r2SCAN+rVV10 predicts that a neutral Ge vacancy in CaCl2-type GeO2 (Pnnm) (under -1% of biaxial strain in the (100) plane, 24-atom cell) has a total magnetic moment per cell of 4 μB and a maximum site-projected spin moment of 0.492 μB.
LDA predicts that Mg substituting for Cr in NaCrSe2 (R-3m) (14.3% Mg) has a total magnetic moment per cell of 17.02 μB and a maximum site-projected spin moment of 2.747 μB.
PBE gives a neutral Si monovacancy in β-Si3N4 (No. 176) (supercell of 28 atoms) (remark: doubtful: the moment doesn't fit the electron count, so bands are partly filled on this k-mesh) a total magnetic moment per cell of 3.88 μB and a maximum site-projected spin moment of 0.650 μB.
PBE gives a neutral monovacancy (site 1 of 3) in open-framework Si (Si24) (No. 63) (supercell of 36 atoms) (remark: doubtful: the moment doesn't fit the electron count, so bands are partly filled on this k-mesh) a total magnetic moment per cell of 1.109 μB and a maximum site-projected spin moment of 0.175 μB.
mBJ predicts that Al substituting for Si (site 1 of 3) in Sn3Si3N8 (Pm) (1 in 6) has a total magnetic moment per cell of 1 μB and a maximum site-projected spin moment of 0.365 μB.
PBE predicts that a neutral Hg vacancy in CdHgZnTe3 (P3m1) (24-atom cell) (remark: doubtful) has a total magnetic moment per cell of 0.000 μB.
PBE gives neutral interstitial N in cubic Co3O4 (supercell of 28 atoms) a total magnetic moment per cell of 0.934 μB and a maximum site-projected spin moment of 2.339 μB.
PBEsol gives a neutral Ga monovacancy (site 1 of 3) in In2Ga3PAs4 (No. 8) (supercell of 30 atoms) (remark: doubtful: the moment doesn't fit the electron count, so bands are partly filled on this k-mesh) a total magnetic moment per cell of 0.671 μB and a maximum site-projected spin moment of 0.076 μB.